Computed values

Compound	Space group	Theory	net spin moment [μB per atom]
monoclinic Be2PN3	Cc, No. 9	r²SCAN	0.0
trigonal Th3BiTe2	P-3m1, No. 164	r2SCAN+rVV10	0.0
orthorhombic Lu2Pb4O7	Iba2, No. 45	r²SCAN	0.0
orthorhombic KTe2	Immm, No. 71	r2SCAN+rVV10	0.0
orthorhombic AgB3O5	Pna21, No. 33	r²SCAN	0.0
GeC3Cl	R32	r²SCAN	0.0
rhombohedral Ta5B12	R-3m, No. 166	r²SCAN	0.0
Sn2SbTe2	R3m	r2SCAN+rVV10	0.0
rhombohedral ScCuO2	-	r2SCAN+U+rVV10	0.0
cubic Cr2AlTe4	Fd-3m, No. 227	r²SCAN	1.0
orthorhombic PtPbO2	Cmcm, No. 63	r²SCAN	0.0
monoclinic W5SbO20N	C2, No. 5	r2SCAN+U	0.0
trigonal Ga5Rh5Sb	P3m1, No. 156	r2SCAN+rVV10	0.0
tetragonal IrTiSbO6	P42nm, No. 102	r²SCAN	0.0
rhombohedral AuPtSc2SiSb	R3m, No. 160	r²SCAN	0.0
Ag3Ir5S9	P-31m	HSE	0.0